| Crystal | Case | Functional | Remark | Result |
|---|---|---|---|---|
| In-Zn-O in the amorphous phase (In:Zn at. ratio 2:1) | In atom (with a share of the trapped electrons; neighbours O at 2.20, 2.23, 2.25 and 2.28 Å; nearest metal Zn at 2.56 Å; 2.7 Å from the defect) at interstitial H (charge -1; as a hydroxyl; nearest metals Zn at 2.5 Å, Zn at 2.7 Å, In at 2.7 Å, In at 3.0 Å and In at 3.0 Å) | LAK on r2SCAN geometries | such values missed their lab check, which had only other elements; a learned potential made the glass; the structure isn't a minimum in HSE06; it may ionize in a larger cell; metals trap two of the electrons, and in HSE06 such forms are almost never as stable as charge +1; includes a lasting rearrangement of the glass | QCC C_Q for In-115 -329 MHz; electric field gradient asymmetry parameter 0.30 |
| glassy In2O3 | In atom (bonded to 5 O at 2.09 to 2.22 Å), undefected host, quenched structure no. 5 | LAK on r2SCAN geometries | such values missed their lab check, which had only other elements; a learned potential made the glass | QCC C_Q for In-115 -154 MHz |
| amorphous oxide with a metal composition of In:Ga:Zn = 4:1:1 | In atom (bonded to 4 O and 1 H; to 5 O without the defect; 1.83 Å from the defect) at an O vacancy with one H 2.9 Å away (charge -1; as H on metal; the missing O was bonded to 3 In and 1 Zn; the metals nearest to the vacant site are In at 1.9 Å, In at 2.1 Å, Zn at 2.2 Å, In at 2.2 Å and In at 3.6 Å) | HSE06 on r2SCAN geometries | such values missed their lab check, which had only other elements; a learned potential made the glass; it may ionize in a larger cell; metals trap two of the electrons, and in HSE06 such forms are almost never as stable as charge +1 | QCC C_Q for In-115 -334 MHz |
| In-Ga-O in the amorphous phase (In:Ga at. ratio 1:2) | In atom (bonded to 5 O; 3.91 Å from the defect) at interstitial H (charge +1; as a hydroxyl; nearest metals Ga at 2.4 Å, In at 2.8 Å, Ga at 2.8 Å, In at 3.0 Å and Ga at 3.1 Å) | HSE06 on r2SCAN geometries | such values missed their lab check, which had only other elements; a learned potential made the glass; the sign means little, as η is near 1 | QCC C_Q for In-115 -201 MHz |
| amorphous oxide with a metal composition of In:Ga:Zn = 3:1:1 | In atom (neighbours O at 2.04, 2.08, 2.15, 2.32 and 2.37 Å; nearest metal Zn at 3.09 Å; 2.16 Å from the defect) at an O vacancy (charge +2; the missing O was bonded to 4 In; nearest metals In at 2.2 Å, In at 2.4 Å, In at 2.5 Å, In at 2.8 Å and Zn at 3.3 Å) | HSE06 on r2SCAN geometries | such values missed their lab check, which had only other elements; a learned potential made the glass; includes a lasting rearrangement of the glass | QCC C_Q for In-115 -329 MHz; electric field gradient asymmetry parameter 0.63 |
| amorphous oxide with a metal composition of In:Ga:Zn = 2:3:1 | In atom (neighbours O at 2.07, 2.19, 2.24, 2.29, 2.48 and 2.63 Å; H at 1.91 Å; nearest metal Ga at 3.20 Å; 1.91 Å from the defect) at an O vacancy holding one H (charge +1; as H on metal; the missing O was bonded to 3 In and 1 Ga; nearest metals In at 2.3 Å, In at 2.4 Å, Ga at 2.4 Å, In at 2.5 Å and Ga at 2.8 Å) | HSE06 on r2SCAN geometries | such values missed their lab check, which had only other elements; a learned potential made the glass; the sign means little, as η is near 1 | QCC C_Q for In-115 -220 MHz; electric field gradient asymmetry parameter 0.91 |
| amorphous In-Ga-Zn oxide (In:Ga:Zn = 5:1:6) | In atom (bonded to 5 O; to 6 O without the defect; 2.56 Å from the defect) at an O vacancy (charge +2; the missing O was bonded to 1 In, 1 Ga and 2 Zn; nearest metals Zn at 1.9 Å, Zn at 2.2 Å, Ga at 2.4 Å, In at 2.6 Å and Zn at 3.1 Å) | r²SCAN | such values missed their lab check, which had only other elements; a learned potential made the glass; the sign means little, as η is near 1 | QCC C_Q for In-115 212 MHz; electric field gradient asymmetry parameter 0.92 |
| amorphous oxide with a metal composition of In:Ga:Zn = 2:1:1 | In atom (bonded to 5 O; to 6 O without the defect; 2.60 Å from the defect) at an O vacancy with one H 3.4 Å away (charge -1; as H on metal; the missing O was bonded to 3 In and 1 Zn; the metals nearest to the vacant site are Ga at 1.6 Å, In at 1.7 Å, In at 2.4 Å, Zn at 3.0 Å and In at 3.6 Å) | HSE06 on r2SCAN geometries | such values missed their lab check, which had only other elements; a learned potential made the glass; metals trap two of the electrons, and in HSE06 such forms are almost never as stable as charge +1; the sign means little, as η is near 1 | QCC C_Q for In-115 -203 MHz |
| amorphous oxide with a metal composition of In:Ga:Zn = 2:1:2 | In atom (with a share of the trapped electrons; neighbours O at 2.14, 2.15, 2.20 and 2.34 Å; nearest metal Ga at 2.69 Å; 1.87 Å from the defect) at an O vacancy with one H 3.2 Å away (charge -1; as H on metal; the missing O was bonded to 1 In, 1 Ga and 2 Zn; the metals nearest to the vacant site are Ga at 1.5 Å, In at 1.9 Å, Zn at 2.2 Å, In at 3.0 Å and In at 3.6 Å) | r²SCAN | such values missed their lab check, which had only other elements; a learned potential made the glass; metals trap two of the electrons, and in HSE06 such forms are almost never as stable as charge +1 | QCC C_Q for In-115 -257 MHz; electric field gradient asymmetry parameter 0.69 |
| In-Zn-O in the amorphous phase (In:Zn at. ratio 5:1) | In atom (bonded to 6 O at 2.11 to 2.38 Å), undefected host, quenched structure no. 7 | LAK on r2SCAN geometries | such values missed their lab check, which had only other elements; a learned potential made the glass | QCC C_Q for In-115 -216 MHz |
| In-Ga-O in the amorphous phase (In:Ga at. ratio 1:1) | In atom (bonded to 4 O; to 5 O without the defect; 2.30 Å from the defect) at an O vacancy (charge +2; the missing O was bonded to 2 In and 1 Ga; nearest metals In at 2.3 Å, In at 2.4 Å, Ga at 3.3 Å, In at 3.4 Å and In at 3.6 Å) | LAK on r2SCAN geometries | such values missed their lab check, which had only other elements; a learned potential made the glass | QCC C_Q for In-115 291 MHz |
| In-Ga-O in the amorphous phase (In:Ga at. ratio 3:1) | In atom (bonded to 5 O; 3.80 Å from the defect) at an O vacancy holding one H (charge +1; as H on metal; the missing O was bonded to 4 In; nearest metals In at 2.2 Å, In at 2.3 Å, In at 2.3 Å, In at 2.4 Å and In at 3.6 Å) | LAK on r2SCAN geometries | such values missed their lab check, which had only other elements; a learned potential made the glass | QCC C_Q for In-115 -282 MHz |
| In-Ga-O in the amorphous phase (In:Ga at. ratio 2:1) | In atom (bonded to 6 O; 2.54 Å from the defect) at interstitial H (charge +1; as a hydroxyl; nearest metals In at 2.5 Å, In at 2.6 Å, In at 2.8 Å, Ga at 2.9 Å and In at 3.0 Å) | r²SCAN | such values missed their lab check, which had only other elements; a learned potential made the glass; includes a lasting rearrangement of the glass; the sign means little, as η is near 1 | QCC C_Q for In-115 -112 MHz; electric field gradient asymmetry parameter 0.93 |
| In-Zn-O in the amorphous phase (In:Zn at. ratio 1:2) | In atom (bonded to 6 O; 3.57 Å from the defect) at an O vacancy holding two H (charge +2; as one H on metal and a hydroxyl; the missing O was bonded to 2 In and 2 Zn; nearest metals Zn at 1.9 Å, In at 2.4 Å, Zn at 2.7 Å, In at 2.7 Å and Zn at 3.1 Å) | r²SCAN | such values missed their lab check, which had only other elements; a learned potential made the glass; the sign means little, as η is near 1 | QCC C_Q for In-115 -163 MHz; electric field gradient asymmetry parameter 0.99 |
| amorphous oxide with a metal composition of In:Ga:Zn = 1:1:2 | In atom (bonded to 5 O and 1 H; to 6 O without the defect; 1.91 Å from the defect) at an O vacancy holding two H (charge 0; as two H on metals; the missing O was bonded to 2 In and 2 Zn; nearest metals Zn at 1.8 Å, In at 2.2 Å, In at 2.4 Å, Zn at 2.6 Å and Ga at 3.3 Å) | HSE06 on r2SCAN geometries | such values missed their lab check, which had only other elements; a learned potential made the glass | QCC C_Q for In-115 -199 MHz |
| amorphous In-Ga oxide (In:Ga = 1:5) | In atom (bonded to 6 O; 3.76 Å from the defect) at interstitial H (charge +1; as a hydroxyl; nearest metals Ga at 2.3 Å, Ga at 2.5 Å, In at 2.5 Å, Ga at 2.6 Å and Ga at 3.0 Å) | HSE06 on r2SCAN geometries | such values missed their lab check, which had only other elements; a learned potential made the glass | QCC C_Q for In-115 174 MHz |